Simulation summary

When WNb2Si2 (P4/mbm) is calculated with DFT-LDA, the energy of formation is -0.53 eV per atom.
When wolframite-type FeMoO4 (P2/c) is calculated with DFT (PBEsol), the energy of formation is -1.71 eV per atom. As measured, FeMoO4 (phase not stated) has a formation enthalpy of -257.5 kcal/mol (298 K).
We ran r2SCAN+SOC on Mo2Si3C5 (Imm2) (remark: doubtful: it includes the strain energy of another functional's geometry) and found that its energy of formation is 0.26 eV per atom.
We ran r2SCAN+rVV10+SOC on Rh2RuZr3 (P-3m1) (remark: doubtful: it includes the strain energy of another functional's geometry) and found that its energy of formation is -0.76 eV per atom.
We ran optB88-vdW on AlPtZr (P-62m) (remark: doubtful: it includes the strain energy of another functional's geometry) and found that its energy of formation is -1.08 eV per atom.
We ran DFT (PBEsol) on Sn5Ge3Si4 (P3m1) and found that its energy of formation is 0.14 eV per atom.
When IrCs3H6 (Fm-3m) is calculated with HSE06 hybrid DFT, the energy of formation is -0.41 eV per atom.
We ran optB88-vdW on InGaS3 (P61) (remark: doubtful: it includes the strain energy of another functional's geometry) and found that its energy of formation is -0.77 eV per atom.
When NiCu2V18P3 (P3) is calculated with HSE06 hybrid DFT (remark: doubtful: it includes the strain energy of another functional's geometry), the energy of formation is -0.37 eV per atom.
When Ba4AlIn3Sn4H4 (P3m1) is calculated with HSE06 hybrid DFT, the energy of formation is -0.55 eV per atom.
When CuScSSe (C2/m) is calculated with r2SCAN+SOC (remark: doubtful: it includes the strain energy of another functional's geometry), the energy of formation is -1.41 eV per atom.
We ran SevenNet-l3i5 (machine-learned potential) on Ge8Se5S3 (Cm) (remark: doubtful: it includes the strain energy of another functional's geometry) and found that its energy of formation is -0.18 eV per atom.
We ran PET-MAD-S 1.6 (machine-learned potential) on GaAl7Cd6Pt2Sr4 (I-42m) and found that its energy of formation is -0.39 eV per atom.
We ran PET-OMat-S (machine-learned potential) on MgSr3C8 (Cm) and found that its energy of formation is 0.09 eV per atom.
When Al8Pt2Rh3Ir3 (Fmm2) is calculated with r2SCAN+SOC (remark: doubtful: it includes the strain energy of another functional's geometry), the energy of formation is -1.04 eV per atom.
When Zn2CdSTeSe (Cm) is calculated with DFT (PBEsol), the energy of formation is -0.57 eV per atom.